FeCoIrPt (#131); r2SCAN; largest atomic moment: 3.33 μB; magnetisation: 0.00 T; size of the spin polarisation at Fermi level: 0.00 %; lead of parallel spins over the best other order: -59 meV per magnetic atom
BaFeCoAs₂ (#119); r2SCAN; largest atomic moment: 2.88 μB; magnetisation: 0.00 T; size of the spin polarisation at Fermi level: 0.00 %